interstitial F in a TiN(001)/m-HfO2(010)/TiN(001) stack with an excess of 3.7 O per nm², interface 1, 2.3 Å on the electrode side, density per area 9.4×10¹³ cm⁻² by r2SCAN (remark: one site in one model; the defect moves or rebonds away from this site; not checked against measurements) -> defect formation energy, EF set by the metal electrode, μ from the total energy of the F2 molecule 1.29 eV
substitutional N_O in the a-SiO2-based stack between TaN(001) electrodes, O excess 4.0 nm⁻², in the a-SiO2 dielectric, 9.5 Å from the terminating plane of the electrode at interface 1, first shell of 2 Si, density per area 8.0×10¹³ cm⁻² by r2SCAN (remark: one site in one model; not checked against measurements) -> formation energy at the Fermi energy of the electrode, using N2 and O2 molecules as chemical potential references 4.98 eV
Ge on Hf's site in a stack of monoclinic HfO2(010) between Mo(110) electrodes with 5.6 more O per nm², 2.8 Å from the electrode's outer plane at interface 1, at a site bonded to 7 O, 9.4×10¹³ per cm² by LAK (remark: one site in one model; includes another atom's leaving its site; not checked against measurements) -> E^f (electrode Fermi level, μ_Ge from Ge, μ_Hf from hcp Hf) 5.89 eV
Y on the Hf sublattice in amorphous HfO2/amorphous SiO2 between TiN(001) electrodes with 1.7 excess O per square nanometre, 2.6 Å from the electrode's outer plane at interface 1 (with the amorphous HfO2), at a site bonded to 1 N + 6 O, 8.6×10¹³ per cm² by HSE06 (remark: one site in one model; includes a wider rearrangement of the stack; a hybrid's energy for a metal is a doubtful reference; not checked against measurements) -> formation energy at the electrode's Fermi level against hcp Y and hcp Hf -0.39 eV
Ti on Al's site in a stack of amorphous Al2O3 between Mo(110) electrodes with 6.2 more O per nm², in the a-Al2O3 dielectric, 9.4 Å from the terminating plane of the electrode at interface 2, first shell of 4 O, density per area 8.9×10¹³ cm⁻² by LAK (remark: one site in one model; not checked against measurements) -> formation energy at the electrode's Fermi level (against hcp Ti and fcc Al) 1.12 eV
Cl on O's site in a stack of amorphous HfO2 between Ru(0001) electrodes, 8.6 Å from the electrode's outer plane at interface 1, in the amorphous HfO2, at a site bonded to 3 Hf, 10.5×10¹³ per cm² by HSE06 (remark: one site in one model; includes a wider rearrangement of the stack; run without spin; not checked against measurements) -> formation energy at the Fermi energy of the electrode, using Cl2 and O2 molecules as chemical potential references 1.49 eV